Computed values

Calculations on rhombohedral cobalt telluride CoTe₃ in R-3, No. 148 with r²SCAN yield a crystal density of 7.32 g cm⁻³, an E_hull (compound itself excluded from the hull) of 104 meV per atom, an E_coh of 2.91 eV per atom and a D(EF) of 0.30 per eV per atom.
Calculations on RbKPbSnBr2Cl4 in P21/m with r2SCAN+rVV10 yield a crystal density of 4.14 g cm⁻³, an E_hull (compound itself excluded from the hull) of 20 meV per atom and an E_coh of 3.27 eV per atom.
With r2SCAN+D4, we obtain for Lu8Hf3Se18 in Cm a crystal density of 7.29 g cm⁻³ and an E_hull (compound itself excluded from the hull) of 28 meV per atom.
Calculations on Ni2Si3 in P-3m1 with r²SCAN yield a crystal density of 5.39 g cm⁻³, an E_hull (compound itself excluded from the hull) of 205 meV per atom, an E_coh of 4.86 eV per atom and a D(EF) of 0.43 per eV per atom.
With r²SCAN, we obtain for Cu3Be8Si in R3m a crystal density of 4.49 g cm⁻³, an E_coh of 3.93 eV per atom and a D(EF) of 0.209 per eV per atom.
Calculations on orthorhombic B₁₂Ba₂LiNaSe₂ in C222₁, No. 20 with r²SCAN yield a crystal density of 3.93 g cm⁻³, an E_hull (compound itself excluded from the hull) of 40 meV per atom and an E_coh of 5.43 eV per atom.
Measurements on Be2SiO4 (R-3) find a density of 2.96 g/cm³. Calculations on Be2SiO4 in I-42d with r²SCAN yield a crystal density of 3.21 g cm⁻³, an E_hull (compound itself excluded from the hull) of 75 meV per atom and an E_coh of 6.29 eV per atom.
With r²SCAN, we obtain for tetragonal intermetallic Zr₂IrPd₂Cd₂ in I4/mmm, No. 139 a crystal density of 10.60 g cm⁻³, an E_hull (compound itself excluded from the hull) of 49 meV per atom, an E_coh of 4.72 eV per atom and a D(EF) of 0.60 per eV per atom.
With r²SCAN, we obtain for orthorhombic thallium cobalt platinum oxide TlCo₂PtO₆ in Cmcm, No. 63 a crystal density of 7.16 g cm⁻³, an E_hull (compound itself excluded from the hull) of 90 meV per atom, an E_coh of 4.42 eV per atom and a D(EF) of 0.11 per eV per atom.
As measured, Gd2Si2O7 (P-1) has a density of 6 g/cm³ (triclinic). Calculations on Gd2Si2O7 in P-1 with r²SCAN yield a crystal density of 5.91 g cm⁻³, an E_hull (compound itself excluded from the hull) of -25 meV per atom and an E_coh of 6.81 eV per atom.
Calculations on monoclinic BHg₂₃Mg₇NaS₃₂ in Cm, No. 8 with HSEsol yield a crystal density of 6.34 g cm⁻³ and an E_hull (compound itself excluded from the hull) of 47 meV per atom.
In experiments on Sc2S3 (Fddd), the density is 2.91 g/cm³. Calculations on triclinic scandium sulfide Sc₂S₃ in P-1, No. 2 with GGA-PBEsol yield a crystal density of 3.00 g cm⁻³ and an E_hull (compound itself excluded from the hull) of 32 meV per atom.
With r²SCAN, we obtain for monoclinic Cr₂HfInK₂Se₈ in C2/m, No. 12 a crystal density of 5.36 g cm⁻³, an E_hull (compound itself excluded from the hull) of 105 meV per atom, an E_coh of 3.72 eV per atom and a D(EF) of 0.26 per eV per atom.
With r2SCAN+rVV10, we obtain for VPo2 in C2/m a crystal density of 9.12 g cm⁻³, an E_hull (compound itself excluded from the hull) of 72 meV per atom, an E_coh of 3.46 eV per atom and a D(EF) of 0.52 per eV per atom.
With r²SCAN, we obtain for HgZn2Ge3I12 in P1 a crystal density of 4.82 g cm⁻³ and an E_coh of 2.09 eV per atom.
Calculations on RhPdP in Pnma with r²SCAN yield a crystal density of 9.64 g cm⁻³, an E_hull (compound itself excluded from the hull) of -14 meV per atom, an E_coh of 5.01 eV per atom and a D(EF) of 0.18 per eV per atom.
With r²SCAN, we obtain for Pt3AuS4 in Cmmm a crystal density of 9.68 g cm⁻³, an E_hull (compound itself excluded from the hull) of 49 meV per atom, an E_coh of 4.43 eV per atom and a D(EF) of 0.28 per eV per atom.
Calculations on AgTiTe2 in P3m1 with r²SCAN yield a crystal density of 6.30 g cm⁻³, an E_hull (compound itself excluded from the hull) of 142 meV per atom and an E_coh of 3.50 eV per atom.
Experiment gives MgSe (phase not stated) a cohesive energy of 662 kJ/mol (heats of formation). Experiment gives MgSe (rock salt, Fm-3m) a density of 4.2 g/cm³. With r2SCAN+rVV10, we obtain for NiAs-type MgSe in P63/mmc a crystal density of 4.23 g cm⁻³, an E_hull (compound itself excluded from the hull) of 12 meV per atom and an E_coh of 3.71 eV per atom.
Calculations on ThCr2Si2-type Co₂P₂Sm with r²SCAN yield a crystal density of 7.69 g cm⁻³, an E_hull (compound itself excluded from the hull) of -16 meV per atom and a D(EF) of 0.32 per eV per atom.
Calculations on trigonal potassium scandium selenide K₂Sc₆Se₉ in P-31m, No. 162 with r²SCAN yield a crystal density of 4.08 g cm⁻³, an E_hull (compound itself excluded from the hull) of 17 meV per atom, an E_coh of 4.76 eV per atom and a D(EF) of 0.32 per eV per atom.
With r²SCAN, we obtain for trigonal intermetallic HfFe₃Al₂ in P-3m1, No. 164 a crystal density of 8.01 g cm⁻³, an E_hull (compound itself excluded from the hull) of 164 meV per atom, an E_coh of 4.75 eV per atom and a D(EF) of 0.59 per eV per atom.
With r²SCAN, we obtain for tetragonal GeSbTa₅W₁₇ in I4/mmm, No. 139 a crystal density of 17.34 g cm⁻³, an E_hull (compound itself excluded from the hull) of 61 meV per atom, an E_coh of 7.62 eV per atom and a D(EF) of 0.36 per eV per atom.
With r2SCAN+rVV10, we obtain for tetragonal lead hafnium oxide PbHf₂O₆ in P4₂/mnm, No. 136 a crystal density of 9.39 g cm⁻³, an E_hull (compound itself excluded from the hull) of 65 meV per atom and an E_coh of 6.59 eV per atom.